DFT results

ordered CaCd0.5Zn0.5Se2 (Pmm2, No. 25) | r2SCAN | electron band mass: 0.22 m_0
ordered Ba0.5Sr0.5Mg0.5Zn0.5Si (Pm, No. 6), superlattice period 2 + 2 | PET-OMAD-S (machine-learned potential) | incompressibility: 40 GPa
intermetallic AuAlZn (P4/nmm, No. 129), superlattice period 1 + 1 | r2SCAN | mass per unit volume: 8.835 g/cm^3 | mean nearest-neighbour (NN) spacing: 2.592 Å | lattice parameter along the a axis: 4.310 Å | lattice parameter c: 5.855 Å | mean separation ⟨d⟩ between aluminum and its 4 closest neighbors: 2.563 Å | mean separation ⟨d⟩ between zinc and its 4 closest neighbors: 2.648 Å
intermetallic NbNiPd (Pmmm, No. 47), superlattice period 1 + 1 | LDA | atomic volume: 13.7 Å³ per atom